Computed values

Crystal; Symmetry; Functional; Result; experiment
LaRuSi; I41md; GGA-PBE; "mass per unit volume 6.83 g/cm³; ΔE vs. competing phases 185 meV per atom; cohesive energy of the solid 5.78 eV atom⁻¹; total DOS at the Fermi energy 1.16 per eV per atom"; -
6H-PbI₂; -; vdW-DF3-opt2; "mass per unit volume 6.09 g/cm³; ΔE vs. competing phases -625 meV per atom"; PbI2 (hexagonal (brucite type), P-3m1): density = 6.16 g/cm³
CsCl-type VTc; -; r²SCAN; "mass per unit volume 9.10 g/cm³; cohesive energy of the solid 5.92 eV atom⁻¹; total DOS at the Fermi energy 0.317 per eV per atom"; -
monoclinic RbLuSn₂O₆; C2/m, no. 12; r²SCAN+rVV10; "mass per unit volume 6.31 g/cm³; ΔE vs. competing phases 35 meV per atom; cohesive energy of the solid 5.35 eV atom⁻¹"; -
tetragonal Na₂AlBS₄; I4̄, no. 82; r²SCAN; "mass per unit volume 2.26 g/cm³; ΔE vs. competing phases 53 meV per atom; cohesive energy of the solid 4.08 eV atom⁻¹"; -
trigonal BaMg₂Bi₂; P3̄m1, no. 164; r²SCAN+rVV10; "mass per unit volume 5.93 g/cm³; ΔE vs. competing phases -98 meV per atom; cohesive energy of the solid 2.98 eV atom⁻¹"; density = 5.95 g/cm³ (Al2CaSi2 type, X-ray density)
HfNiSiH; P-6m2; GGA-PBEsol; "mass per unit volume 9.71 g/cm³; total DOS at the Fermi energy 0.40 per eV per atom"; -
hexagonal ScIrSn; P6̄2m, no. 189; r²SCAN; "mass per unit volume 10.47 g/cm³; ΔE vs. competing phases -38 meV per atom; cohesive energy of the solid 5.66 eV atom⁻¹; total DOS at the Fermi energy 0.45 per eV per atom"; -
tetragonal Zn₄In₃N₅F₂; I4̄m2, no. 119; r²SCAN+rVV10; mass per unit volume 6.14 g/cm³; -
tetragonal Pd₃In; P4/mmm, no. 123; DFT-LDA; "mass per unit volume 11.87 g/cm³; total DOS at the Fermi energy 0.41 per eV per atom"; -
cubic perovskite CsPbCl₃; -; r²SCAN; "mass per unit volume 4.05 g/cm³; ΔE vs. competing phases 11 meV per atom"; density = 4.168 g/cm³ (cubic perovskite, 323 K, X-ray)
rhombohedral AgNbO₃; R3̄, no. 148; r²SCAN+rVV10; "mass per unit volume 6.22 g/cm³; ΔE vs. competing phases 12 meV per atom; cohesive energy of the solid 5.81 eV atom⁻¹"; AgNbO3 (phase not stated): density = 6.8 g/cm³ (theoretical (X-ray) density)
tetragonal LiCaBi₂I; P4/nmm, no. 129; r²SCAN+rVV10; "mass per unit volume 6.78 g/cm³; ΔE vs. competing phases 59 meV per atom; cohesive energy of the solid 2.96 eV atom⁻¹; total DOS at the Fermi energy 0.28 per eV per atom"; -
triclinic NiFeF₆; P1̄, no. 2; r²SCAN+U; "mass per unit volume 4.08 g/cm³; ΔE vs. competing phases 24 meV per atom"; -
N-phase NaNbO₃; -; r²SCAN+rVV10; "mass per unit volume 4.60 g/cm³; cohesive energy of the solid 6.07 eV atom⁻¹"; NaNbO3 (lueshite, Pbcm): density = 4.44 g/cm³
C14 MoBe₂; P6₃/mmc, no. 194; r²SCAN; "mass per unit volume 6.09 g/cm³; cohesive energy of the solid 4.74 eV atom⁻¹; total DOS at the Fermi energy 0.32 per eV per atom"; density = 6.058 g/cm³ (X-ray density)
trigonal Mg₃Pt₃ZnGe₃; P3m1, no. 156; r²SCAN; "mass per unit volume 8.97 g/cm³; ΔE vs. competing phases 29 meV per atom; cohesive energy of the solid 4.10 eV atom⁻¹; total DOS at the Fermi energy 0.24 per eV per atom"; -
tetragonal Zr₃Pd; P4/mmm, no. 123; GGA-PBE; "mass per unit volume 7.58 g/cm³; ΔE vs. competing phases 5 meV per atom; cohesive energy of the solid 5.94 eV atom⁻¹; total DOS at the Fermi energy 0.83 per eV per atom"; -
hexagonal K₄ZnPF₃; P6₃/mmc, no. 194; r²SCAN+rVV10; "mass per unit volume 2.80 g/cm³; ΔE vs. competing phases 19 meV per atom; cohesive energy of the solid 3.44 eV atom⁻¹"; -
trigonal Na₃LiPd₂H₉; P3̄m1, no. 164; r²SCAN; "mass per unit volume 3.50 g/cm³; cohesive energy of the solid 2.51 eV atom⁻¹; total DOS at the Fermi energy 0.182 per eV per atom"; -
Zr3C2; R-3c; r²SCAN; "mass per unit volume 6.38 g/cm³; ΔE vs. competing phases 166 meV per atom; cohesive energy of the solid 7.18 eV atom⁻¹; total DOS at the Fermi energy 0.50 per eV per atom"; -
SrSnS3; Pnma; r²SCAN; "mass per unit volume 4.37 g/cm³; ΔE vs. competing phases 4 meV per atom; cohesive energy of the solid 4.08 eV atom⁻¹"; -
orthorhombic Au₂BrCl; Pmmn, no. 59; r²SCAN+rVV10; "mass per unit volume 8.19 g/cm³; ΔE vs. competing phases 80 meV per atom; cohesive energy of the solid 2.74 eV atom⁻¹"; -
rhombohedral BiRhO₃; R3c, no. 161; r²SCAN; "mass per unit volume 9.65 g/cm³; ΔE vs. competing phases 37 meV per atom; cohesive energy of the solid 4.31 eV atom⁻¹"; -